## Mg7Mn5O12 in P3m1
r²SCAN+U results
Pugh ratio (K/G): 1.64
speed of longitudinal sound waves: 8.19 km/s
shear wave velocity: 4.75 km/s
mean sound speed: 5.27 km/s
TD: 729 K
amorphous limit of the lattice thermal conductivity: 2.1 W/m·K

## SrCuF5 in C2/c
hybrid DFT (HSE06) results
calculated bandgap: 3.48 eV

## ZnMn2GaO6 in P1
r²SCAN+U results
abs(CQ) for Ga: 17.7 MHz
highest Ga NQR frequency: 8.90 MHz

## Zr2Ni6Cu in C2/m
DFT (r2SCAN) results
principal component of the electric field gradient at the zirconium site: 4.30 ×10²¹ V/m²
asymmetry parameter of the electric field gradient at Zr: 0.12
abs(CQ) for Zr: 18.3 MHz
highest Zr NQR frequency: 5.47 MHz
principal component of the electric field gradient at the copper site: -4.23 ×10²¹ V/m²
asymmetry parameter of the electric field gradient at Cu: 0.96

## SbTeSe3 in P2_1/m
r²SCAN+rVV10 results
5s-projected local density of states at the Fermi level per eV per antimony atom: 0.003
5p-projected local density of states at the Fermi level per eV per antimony atom: 0.004
5s-projected local density of states at the Fermi level per eV per tellurium atom: 0.017
5p-projected local density of states at the Fermi level per eV per tellurium atom: 0.18
4p-projected local density of states at the Fermi level per eV per selenium atom: 0.059

## TiTaW14 in Cmmm
DFT (r2SCAN) results
ħω_p: 5.86 eV
rms Fermi velocity ⟨v_F²⟩^(1/2): 7.69 ×10⁵ m/s
ρ0 × λ: 12.1 ×10⁻¹⁶ Ω m²
minimum plasma frequency: 5.70 eV
ωp,max: 5.95 eV
product of resistivity and electron mean free path along the most favourable axis: 11.7 ×10⁻¹⁶ Ω m²

## Zr3PtAl3Ge2 in P-62m
DFT (r2SCAN) results
reflectivity for light of wavelength 450 nm: 46 %
reflectivity for light of wavelength 550 nm: 51 %
reflectivity for light of wavelength 633 nm: 56 %
reflectivity for light of wavelength 650 nm: 55 %

## C7H8Br3N in P21/c
r²SCAN+rVV10 results
hole effective mass at 17° from the c* axis: 16 mₑ
effective mass of holes in the b direction: 17 mₑ
hole eff. mass (17° from a): 22 mₑ

## ZrMnNi6 in P4/mmm
DFT (r2SCAN) results
abs(CQ) for Mn: 2.39 MHz
highest Mn NQR frequency: 0.717 MHz

## Na3Bi2MnSe6 in P-1
r²SCAN+rVV10 results
hole effective mass along a direction 21° from [1−10]: 0.69 mₑ
hole effective mass along a direction 13° from [111]: 1.0 mₑ
hole effective mass along a direction 18° from [01−1]: 1.5 mₑ

## LaPd5Ag2 in I4/mmm
DFT (r2SCAN) results
ħω_p: 3.79 eV
rms Fermi velocity ⟨v_F²⟩^(1/2): 6.36 ×10⁵ m/s
ρ0 × λ: 23.5 ×10⁻¹⁶ Ω m²
minimum plasma frequency: 3.69 eV
ωp,max: 3.98 eV
product of resistivity and electron mean free path along the most favourable axis: 22.2 ×10⁻¹⁶ Ω m²

## Na2NpSbSe4 in P2/m
r²SCAN+rVV10 shifted to the HSE06 gap results
index of refraction at 589 nm almost perpendicular to the ab-plane: 2.84
principal refractive index at 589 nm (7° from a): 3.18
refractive index along the b axis at 589 nm: 3.59

## PdAu4Zn3 in I4/mmm
DFT (r2SCAN) results
(ρλ)_max (worst transport axis): 16.1 ×10⁻¹⁶ Ω m²

## FeCo5Pt12 in Cmmm
DFT (r2SCAN) results
3d-projected local density of states at the Fermi level per eV per iron atom: 0.33
3d-projected local density of states at the Fermi level per eV per cobalt atom: 0.75
5d-projected local density of states at the Fermi level per eV per platinum atom: 0.34

## ZrNb2Al5 in I4/mmm
DFT (r2SCAN) results
Nb–Al nearest-neighbor distance: 2.82 Å
Zr–Al nearest-neighbor distance: 2.85 Å

## BaPt2O4 in I4_1/a
DFT (r2SCAN) results
volume: 14.8 A^3/atom